Calculated properties

r²SCAN+U predicts that K₂NiF₅ [P4/mmm, No. 123] has a lowest Γ-point optical phonon frequency across both magnetic orders of 93 cm-1 and a spin-phonon frequency shift Δω at Γ of 49 cm-1. r²SCAN+U gives NiMnF₆ [R3̄, No. 148] a lowest Γ-point optical phonon frequency across both magnetic orders of 144 cm-1 and a spin-phonon frequency shift Δω at Γ of 5 cm-1. r²SCAN+U gives MgMo₂O₄ [Fd3̄m, No. 227] a lowest Γ-point optical phonon frequency across both magnetic orders of 141 cm-1 and a spin-phonon frequency shift Δω at Γ of 107 cm-1. r²SCAN+U gives NaNiO2 [Pmmn] a lowest Γ-point optical phonon frequency across both magnetic orders of -69 cm-1.